Computed values

compound & space group & method & ΔHf [eV/atom] \\
\hline
hexagonal Ni3PdSb3 & P6_3mc, No. 186 & r²SCAN & -0.19 \\
trigonal Zn3AuInO5 & P3m1, No. 156 & r²SCAN & -1.46 \\
tetragonal Rb4Pb3Sn & I-4, No. 82 & r2SCAN+rVV10 & -0.36 \\
hexagonal MoCr3H4 & P6_3/mmc, No. 194 & PBEsol & -0.08 \\